Calculated properties

| Formula | System | Functional | Remark | Barrier to migrate 10 Å from its lowest site [eV] |
|---|---|---|---|---|
| Ir atom inserted into amorphous Hf$_{2}$Si$_{2}$O$_{5}$N$_{2}$ | q = 0 e, averaged over the simulation cells | HSE06 on r²SCAN geometries | not checked against measurements; a learned potential made the glass | 3.17 |
| interstitial Ni atom in densified a-SiO$_{2}$ | q = 0 e, averaged over the simulation cells | r2SCAN | not checked against measurements; the glass is a bond-switching model; an electronic state is unsure | 1.84 |
| Mo atom inserted into amorphous SrTiO$_{3}$ | q = 0 e, averaged over the simulation cells | HSE06 on r²SCAN geometries | not checked against measurements; a learned potential made the glass; a saddle is unconfirmed; an electronic state is unsure | 4.00 |
| Ag atom inserted into amorphous HfO$_{2}$ | q = +1 e, averaged over the simulation cells | r²SCAN+rVV10 on r²SCAN geometries | not checked against measurements; a learned potential made the glass; a lower path may be missing; the glass settles at the lowest site, which raises the barrier | 2.74 |
| single Ni impurity in hydrogenated a-SiC with 42% H | q = 0 e, averaged over the simulation cells | HSE06 on r²SCAN geometries | not checked against measurements; the glass is a bond-switching model | 1.83 |
| interstitial Ti in a-SiCN:H with 39 at.% H | q = +1 e, averaged over the simulation cells | r2SCAN | not checked against measurements; the glass is a bond-switching model; an electronic state is unsure; a lower path may be missing; a saddle is unconfirmed | 3.41 |
| Rh atom inserted into amorphous Ta$_{2}$O$_{5}$ | q = +2 e, averaged over the simulation cells | PBEsol on r²SCAN geometries | not checked against measurements; a learned potential made the glass | 1.86 |
| Ru atom inserted into amorphous SiBCN containing 8% H | q = +1 e, averaged over the simulation cells | r2SCAN | not checked against measurements; the glass is a bond-switching model; the guest binds to a flaw of the glass in some cells; a lower path may be missing; charge or spin leaves the guest in some cells; an electronic state is unsure | 2.35 |
| single Rh interstitial in amorphous SiOₓ, x = 1.5 | q = 0 e, averaged over the simulation cells | PBEsol on r²SCAN geometries | not checked against measurements; the glass is a bond-switching model | 2.36 |
| In atom inserted into amorphous Ga$_{2}$O$_{3}$ | q = +3 e, averaged over the simulation cells | HSE06 on r²SCAN geometries | not checked against measurements; a learned potential made the glass | 2.92 |
| interstitial Zn atom in OSG (SiCOH) with two methyl groups per three Si atoms | q = 0 e, averaged over the simulation cells | PBEsol on r²SCAN geometries | not checked against measurements; the glass is a bond-switching model; a lower path may be missing | 0.83 |
| an extra Co atom in amorphous Nb2O5 | charge 0, mean over cells | r2SCAN | not checked against measurements; a learned potential made the glass; charge or spin leaves the guest in some cells; an electronic state is unsure | 1.01 |
| Rh atom inserted into amorphous SrTiO$_{3}$ | q = +1 e, averaged over the simulation cells | PBEsol on r²SCAN geometries | not checked against measurements; a learned potential made the glass | 2.66 |
| interstitial Al in a-SiCN:H with 21 at.% H | q = 0 e, averaged over the simulation cells | PBEsol on r²SCAN geometries | not checked against measurements; the glass is a bond-switching model; the guest binds to a flaw of the glass in some cells | 4.28 |
| Mg atom inserted into amorphous Nb$_{2}$O$_{5}$ | q = +2 e, averaged over the simulation cells | PBEsol on r²SCAN geometries | not checked against measurements; a learned potential made the glass | 1.44 |
| Mo atom added to borophosphosilicate glass (3 B : 2 P : 14 Si) | q = 0 e, averaged over the simulation cells | PBEsol on r²SCAN geometries | not checked against measurements; the glass is a bond-switching model; a lower path may be missing; an electronic state is unsure | 4.15 |
| Na atom inserted into amorphous HfO$_{2}$ | q = +1 e, averaged over the simulation cells | r2SCAN | not checked against measurements; a learned potential made the glass; a lower path may be missing | 2.74 |
| an extra Ca atom in amorphous Zn2SiO4 | charge +2, mean over cells | r2SCAN | not checked against measurements; a learned potential made the glass; a lower path may be missing | 2.56 |
| Ge atom inserted into amorphous La$_{2}$O$_{3}$ | q = +2 e, averaged over the simulation cells | r2SCAN | not checked against measurements; a learned potential made the glass; a saddle is unconfirmed; a lower path may be missing; the glass settles at the lowest site, which raises the barrier | 6.11 |
| added calcium atom in borosilicate glass with B:Si = 4:15 | q = +2 e, averaged over the simulation cells | PBEsol on r²SCAN geometries | not checked against measurements; the glass is a bond-switching model | 1.14 |
| excess Y atom dissolved in porous OSG (SiCOH) at two methyl groups per three Si | q = +1 e, averaged over the simulation cells | PBEsol on r²SCAN geometries | not checked against measurements; the glass is a bond-switching model; a saddle is unconfirmed; a lower path may be missing | 4.74 |
| Ag atom inserted into amorphous InGaZnO$_{4}$ | q = +1 e, averaged over the simulation cells | HSE06 on r²SCAN geometries | not checked against measurements; a learned potential made the glass | 2.00 |
| Ru atom inserted into amorphous CaMgSi$_{2}$O$_{6}$ | q = 0 e, averaged over the simulation cells | r²SCAN+rVV10 on r²SCAN geometries | not checked against measurements; a learned potential made the glass | 2.50 |
| an extra Mo atom in amorphous TeO2 | charge +3, mean over cells | DD-PBE0 on r²SCAN geometries | not checked against measurements; a learned potential made the glass; a lower path may be missing; a saddle is unconfirmed | 4.25 |